Calculated properties

We ran r2SCAN+rVV10 on the reaction C2H5* → H* + C2H4(g) (β-hydride elimination; the group's β H atom goes to a surface As atom that is three or more bonds from its site) at two bonded surface atoms (In-C2H5 and bare As) on otherwise clean InAs(110) (1.57 nm² cell) and found that its interatomic distance of the newly created H-As bond in the reaction product is 1.51 Å.